Simulation summary

We ran PBEsol on rescaled r2SCAN geometries on the point defect C_i in osmium (Os) (P63/mmc) (energetically favored site, carbon surrounded by 6 Os, supplied by CH4 decomposition giving off H2) (remark: the same calculation in r2SCAN missed its lab check on heats of solution) and found that its E_sol (no ZPE) is 4.36 eV and its solution energy with zero-point vibrational energy (ZPVE) evaluated at the r2SCAN level is 3.83 eV. When ferroelectric orthorhombic (Pca2_1) Hf0.5Zr0.5O2(001) sandwiched between short-circuited Si-terminated CoSi2(001) electrodes (8 cation planes thick, ordered alloy, fluorite-type CoSi2 strained to fit the film, abrupt single-domain model, polarization counted from cubic fluorite, with 1/2 H added for each outermost cation at its top interface, polarized toward the top interface) is calculated with PBEsol with a finer k-mesh on r2SCAN+rVV10 geometries (remark: the same calculation in HSE06 missed its lab check; the electrode is strained by up to 5.1%), the Φ_n (P pointing away from the interface) is 1.20 eV, the electron SBH at the interface on the head side of the polarization vector is 0.87 eV, the Schottky barrier for holes Φ_Bp (P away from the contact) is 2.81 eV and the φ_Bp at the interface where P points from the film into the electrode is 3.14 eV. When the Ge_Si–H_i complex in beta-silicon nitride (total magnetization (μB): 1 for q = -2, 0 for q = -3, metastable minimum for q = -3) is calculated with HISS (remark: it has rearranged away from the named sites; one charge is never the lowest (negative U); the pair isn't bound at some charges), the generalized coordinate change ΔQ, charge states -2/-3 is 2.25 amu^½ Å and the maximum displacement of any atom between the q = -2 and q = -3 geometries is 0.21 Å. When an O atom (bonded to 3 In; 3.28 Å from the defect) at an O vacancy holding one H (charge +1; as H on metal; the missing O was bonded to 4 In; nearest metals In at 2.0 Å, In at 2.4 Å, In at 2.5 Å, In at 2.7 Å and Zn at 3.1 Å) in amorphous indium zinc oxide with an atomic In:Zn ratio of 5:1 is calculated with HSE06 on r2SCAN geometries (remark: such values missed their lab check; a learned potential made the glass), the nuclear quadrupole coupling constant C_Q of ¹⁷O is 5.28 MHz. We ran HSE06-D3(BJ) on r2SCAN+rVV10 geometries on one O2 molecule on free-standing monolayer 1H-MoS2 with one Mo vacancy (remark: r2SCAN+rVV10 missed its lab check on the few such cases measured; the molecule can also react with the sheet) and found that its physical adsorption energy (negative = energetically favorable) is -0.112 eV. We ran r2SCAN+rVV10 on the reaction O-H* + ZnEt2 → O-ZnEt* + C2H6 (first ligand exchange) on 4H-SiC(0001) fully terminated by OH on the top-layer Si atoms, one per atom (computational cell spanning 0.98 nm^2) (remark: this method missed its lab check on barriers; on the hexagonally stacked one of this polytype's two terraces) and found that its reaction barrier with respect to the adsorbed initial state is 0.49 eV, its saddle-point energy relative to the reactant asymptote is -0.03 eV, its ΔE‡_rev (adsorbed products → TS) is 2.04 eV and its overall barrier E_b (biggest climb from any state to a downstream state, up to and including desorption) is 0.49 eV. When cod adsorbed on Al/Cu-terminated η2-CuAl(001) (axes b < c < a) (cod: 1,5-cyclooctadiene) is calculated with RPBE//rev-vdW-DF2 (remark: the same calculation in rev-vdW-DF2 missed its lab check), the adsorption energy (negative values indicate binding) is -0.26 eV and the reaction energy of formation from gaseous CH4 and gaseous H2 is 9.03 eV. We ran DD-PBE0 on r2SCAN geometries on a-SiOₓ with x = 1.5 and one extra Ti atom (charge state 0, averaged over cells) (remark: not checked against measurements; the glass is a bond-switching model; charge or spin leaves the guest in some cells; a lower path may be missing) and found that its activation barrier for moving 10 Å from the ground-state site is 2.42 eV. We ran HSE06 (partly with r2SCAN force constants) + T-matrix on the point defect Al_In in indium arsenide (InAs) (charge-neutral) (remark: not checked against measurements) and found that its lowest resonance frequency of phonon scattering from scattering phase shifts, sharp and broad resonances alike is 2.0 THz. We ran RPBE//rev-vdW-DF2 on the reaction Cu(acac)2(g) + O3(g) → Cu(s) + Hacac(g) + CH3C(O)CHO(g) + CH2CO(g) + O2(g) (Hacac: acetylacetone (enol), acac: acetylacetonate) (remark: this method missed its lab check, putting depositions too far uphill) and found that its reaction energy (electronic) is -1.84 eV, its reaction Gibbs energy at 200 °C with all gaseous species at partial pressures of 1 bar is -3.70 eV, its reaction Gibbs energy at 300 °C with all gaseous species at partial pressures of 1 bar is -4.05 eV and its reaction Gibbs energy at 400 °C with all gaseous species at partial pressures of 1 bar is -4.39 eV. When perovskite BaTiO3:Na,Nb (1 Na_Ba + 1 Nb_Ti per 8 f.u.) (single stress-free SQS cell, R3m) is calculated with DD-PBE0 on r2SCAN+rVV10 geometries (remark: not checked against measurements), the calculated E_gap is 3.63 eV. When the reaction Rh(acac)(CO)2(g) → Rh(s) + CH2C(OH)CHCO(g) + 1/2 C2H2(g) + 2 CO(g) + H2(g) (acac: acetylacetonate) is calculated with r2SCAN+rVV10//rev-vdW-DF2 (remark: this method missed its lab check, putting depositions too far uphill), the reaction energy (electronic) is 5.44 eV, the reaction Gibbs energy at 200 °C with all gaseous species at partial pressures of 1 bar is 2.56 eV, the reaction Gibbs energy at 300 °C with all gaseous species at partial pressures of 1 bar is 2.04 eV and the reaction Gibbs energy at 400 °C with all gaseous species at partial pressures of 1 bar is 1.53 eV. We ran DFT (r2SCAN) on a Zn atom (bonded to 4 O; 3.48 Å from the defect) at interstitial H (charge -1; as a hydroxyl; nearest metals In at 2.7 Å, Zn at 2.7 Å, Ga at 2.8 Å, Zn at 2.8 Å and Zn at 3.3 Å) in non-crystalline In–Ga–Zn oxide with [In]:[Ga]:[Zn] = 5:1:6 (remark: such values missed their lab check; a learned potential made the glass; it may ionize in a larger cell; metals trap two of the electrons, and in HSE06 such forms are almost never as stable as charge +1) and found that its nuclear quadrupole coupling constant C_Q of ⁶⁷Zn is 19.2 MHz and its η (EFG) is 0.51. When random substitution of molybdenum by chromium in molybdenum (Mo) (Im-3m) (25.0 per 100 host sites, ferromagnetic initial configuration) is calculated with DFT (PBEsol) (remark: from only two cells), the minimum Cr–Cr nearest-neighbor distance is 2.49 Å, the d_min(Cr–Mo) is 2.53 Å and the minimum Mo–Mo nearest-neighbor distance is 2.57 Å. We ran r2SCAN+rVV10 on the reaction Si-N + CH3OH → Si-OCH3 + H-N of one molecule with one Si-N bond in non-crystalline SiBCN with 8 atom % H (represented by Si28B24N54C8H10) (one bond chosen as representative, 1.79 Å long, coordination 4 N at the attacked Si and 3 Si at the leaving N, angles to the bond at that N 114° and 132°) (remark: this method missed its lab check on reaction energies; the glass is a bond-switching model; other bonds change too; this glass's gap and easiest reactions may be those of defects; the attacked bond doesn't fully break) and found that its E(product) − E(empty glass) − E(free molecule) is 1.70 eV. When Ce on Bi's site in rhombohedral Bi2Se3 (R-3m) is calculated with r2SCAN+rVV10, the unpaired-electron count n_unp at a net charge of +1 is 0.0 and the unpaired-electron count n_unp at a net charge of 0 is 1. When a surface Ta atom (bonded to H and 10 Ta, and to C and Si of the adsorbate; 0.1 Å above the adsorbate-free surface's top heavy atom) beside reacted SiMe2(NMe2)2 (split into C4H12NSi (on Ta), C2H5N (on Ta) and H (on Ta)) on clean Ta(110) (at a coverage of 0.81/nm²) is calculated with RPBE ΔSCF on r2SCAN+rVV10 geometries (remark: its lab check passed, but had no case like this; other products may be lower), the Ta 4f7/2 core-level binding energy (CLBE, Fermi-level reference, aligned to one measured peak) is 22.09 eV and the Ta 4f7/2 relative binding energy (substrate line set to zero) is 0.52 eV. When a Ga atom (bonded to 4 O at 1.80 to 1.92 Å) in amorphous gallium zinc oxide with an atomic Ga:Zn ratio of 1:1 (undefected host, quenched structure no. 6) is calculated with r2SCAN with semicore states (remark: such values missed their lab check; a learned potential made the glass), the C_Q (e²qQ/h) of ⁷¹Ga is -15.4 MHz. We ran DFT (r2SCAN) on CaO (Fm-3m) (in tension along [111], other stresses relaxed) and found that its true stress at 1% tensile strain is 1.97 GPa, its true stress at 2.5% tensile strain is 4.99 GPa, its true stress at 5% tensile strain is 10.1 GPa, its true stress at 7.5% tensile strain is 15.4 GPa, its true stress at 10% tensile strain is 20.5 GPa and its true stress at 12.5% tensile strain is 25.6 GPa. When one Br atom on free-standing monolayer h-BN with a six-atom hole (one ring) whose 6 rim atoms each carry one H is calculated with rev-vdW-DF2 on r2SCAN+rVV10 geometries (remark: r2SCAN+rVV10 missed the one such barrier measured; the atom probably desorbs more easily than it passes; partly strain, at r2SCAN+rVV10's lattice constant), the energy barrier for passing through the sheet from the landing site is 1.22 eV. We ran binary-encounter-Bethe (BEB) theory on G0W0 levels//ωB97X-D3(BJ) on gaseous ReOF5 (name: pentafluorooxorhenium) (remark: not checked against measurements) and found that its total electron ionization cross section at 15 eV is 0.0147 Å², its total electron ionization cross section at 20 eV is 1.35 Å², its total electron ionization cross section at 30 eV is 4.79 Å², its total electron ionization cross section at 50 eV is 8.59 Å², its total electron ionization cross section at 70 eV is 10.2 Å² and its total electron ionization cross section at 100 eV is 11.1 Å². We ran DFT (r2SCAN) on aluminum interstitial in amorphous GeS2 (E_F − E_VBM = E_g/2) (remark: not checked against measurements; a learned potential made the glass; the cell was lower at charge 0, which isn't counted; the guest binds to a flaw of the glass in some cells) and found that its minimum-energy charge state q is 1 e. When the reaction Al(EtCp)(CH3)* → Al(EtCp)* + CH3* on Al/Ru-terminated RuAl(110) is calculated with RPBE//rev-vdW-DF2 (remark: an adsorbate's ring lies on the surface, and has nearly left its metal), the forward barrier E_a,fwd, referenced to the adsorbed reactant is 0.75 eV. When the ligand transfer F* + MoO2Cl2 → Cl* + MoO2FCl, which hands Cl to a top Zn atom (originally bonded to 4 F and 1 O) on F-terminated wurtzite ZnO(10-10) with 11.9 F/nm² (in-plane supercell area: 1.34 nm2) is calculated with ωB97M-V//r2SCAN+rVV10 (remark: not checked against measurements; includes a rearrangement after desorption; other bonds change too; the surface is metastable, as it has a lower form), the desorption energy (E_des) of the gas-phase product is 0.03 eV. When the band of the In-O stretch of OH bonded to Al and In (mixed with the skeletal bend at Al bonded to two C and two O; one mode per cell) at the reacting site after the step O-H* + AlMe3 → O-AlMe2* + CH4 on a-InGaZnO4 (6.9 OH/nm²) (slab model with a cell area of 1.2 nm²) is calculated with r2SCAN+rVV10 (remark: one small patch, and a learned potential made the glass; the product may have lower forms), the average bond length for the stretching mode is 2.182 Å, the longitudinal Cartesian force constant between the bonded atoms is 5.8 eV/Å² and the portion of the band attributable to the stated motion is 50 %. When the F_O defect in a-In-Ga-Zn-O with a cation ratio of In:Ga:Zn = 3:1:2 (taking the place of an O originally bonded to Zn 1.94 Å, Ga 1.95 Å, Zn 2.06 Å, In 2.24 Å) is calculated with DD-PBE0 (remark: a learned potential made the glass; not checked against measurements; one site in one model; one of its charges may have a lower form; may include the glass's own relaxation; includes a lasting rearrangement of the glass), the trap depth E_c − E_t (+/-) is -1.52 eV. When the reaction Ge-H* + Zr(NMe2)4 → Ge-Zr(NMe2)3* + HNMe2 (ligand exchange on a hydrogen-ended surface) on Ge(100)-(2×1):H, one H per surface dimer atom (1.28 nm² simulation cell) is calculated with r2SCAN+rVV10, the formed Zr-Ge bond length in the final state (FS) is 2.83 Å. We ran LAK on r2SCAN geometries on a hydroxyl's H at an O vacancy holding two H (charge +2) in non-crystalline In–Ga–Zn oxide with [In]:[Ga]:[Zn] = 10:1:1 (remark: such values missed their lab check, which had only other elements; a learned potential made the glass; some sites include a lasting rearrangement of the glass) and found that its ²H nuclear quadrupole coupling constant C_Q (mean absolute value, 7 sites) is 0.249 MHz, its lowest absolute value of C_Q(²H) across 7 sites is 0.121 MHz, its largest ²H NMR quadrupolar coupling magnitude C_Q in a set of 7 sites is 0.301 MHz and its site-to-site variation in the absolute ²H quadrupole coupling constant C_Q (1σ, 7 sites) is 0.066 MHz. When an O atom (in Cl2OW; bonded to W, and to Si and Co of the surface) of reacted WOCl4 (split into Cl2OW (on Co and Si), Cl (on Si) and Cl (on Co and Si)) on pristine CoSi2(111) terminated by a complete Si–Co–Si triple layer (at a coverage of 0.91/nm²) is calculated with PBEsol ΔSCF on r2SCAN+rVV10 geometries (remark: its lab check passed, but had no case like this; other products may be lower), the O 1s core-level binding energy (CLBE, Fermi-level reference, aligned to one measured peak) is 531.01 eV. We ran PBEsol ΔSCF on r2SCAN+rVV10 geometries on a C atom (bonded to 3 H and C; one of 8 alike) of intact adsorbed Hf(NEt2)4 on amorphous SiO2 with 4.1 F per nm² (coverage 0.69 per nm²) (remark: its lab check passed, but had no case like this; one small patch, and a learned potential made the glass; the surface is metastable, as it has a lower form) and found that its C 1s binding energy (referenced to the vacuum level of the adsorbate-free surface, calibrated to one measured line) is 290.38 eV. When the aqueous-phase reaction of the HF2⁻ anion with the cyclic silicon nitride cluster Si(NH2)2NH(SiH2NH)3 that breaks the Si–N bond of Si(NH2)2-NH (with 3 extra explicit water molecules and 1 M etchant, via an associative route) is calculated with B3LYP-D4/C-PCM (remark: this method missed its lab check; probably overstates the barrier, as another protonated group would leave first; ωB97M-V's Si-N barriers are far below those from measured etch rates), the free energy difference at 25 °C between the two points that fix the ωB97M-V barrier (upper minus lower) is 53.5 kJ mol⁻¹. When a Zn atom (bonded to 5 O; to 4 O without the defect; 1.94 Å from the defect) at an O vacancy (charge +2; the missing O was bonded to 1 In and 3 Zn; nearest metals Zn at 1.9 Å, Zn at 2.1 Å, In at 2.5 Å, Zn at 2.6 Å and Zn at 3.1 Å) in non-crystalline In–Ga–Zn oxide with [In]:[Ga]:[Zn] = 2:1:3 is calculated with HSE06 on r2SCAN geometries (remark: such values missed their lab check; a learned potential made the glass), the nuclear quadrupole coupling constant C_Q of ⁶⁷Zn is 24.1 MHz.